DFT results

Crystal & Case & Method & Remark & Result \\
\hline
amorphous SiO2 with 4.1 OH per nm² & reaction C6H15OSi* + H* → C6H16OSi at a full inhibitor layer of (tert-butyl)(dimethylamino)dimethylsilane (bound by SiMe2(tBu)(NMe2) + H* → SiC6H15* + C2H7N; 2.1 per nm²), 1.45 nm² cell & transition-state theory on rev-vdW-DF2//r2SCAN+rVV10 & r2SCAN+rVV10 missed its lab check on layers' densities and losses; one patch of a glass that a learned potential made; the products lie above the transition state; the slab has a lower form & Arrhenius activation energy of the forward reaction (250 °C) 1.20 eV; log10 of the rate constant of the forward reaction in s⁻¹ (250 °C) 1.4 \\
amorphous MoO3 with an OH density of 4.1 nm⁻², as a model of native Mo oxide & reaction C6H6N* + H* → aniline at a full inhibitor layer of aniline (bound by aniline + OH* → C6H6N* + H2O; 2.7 per nm²), 1.46 nm² cell & transition-state theory on r2SCAN+rVV10 & this method missed its lab check on layers' densities and losses; from a constrained structure, not a true saddle; one patch of a glass that a learned potential made; with estimated vibrations & Arrhenius activation energy of the forward reaction (250 °C) 0.68 eV; log10 of the prefactor of the forward reaction in s⁻¹ (250 °C) 13.5; log10 of the rate constant of the forward reaction in s⁻¹ (250 °C) 6.9 \\